In6GaSb7 (space group R3) / LDA / formation energy from the elements: -0.1 eV atom⁻¹
V7Mo (space group P4/mmm) / PET-OMAD-S (machine-learned potential) / formation energy from the elements: 0.0 eV atom⁻¹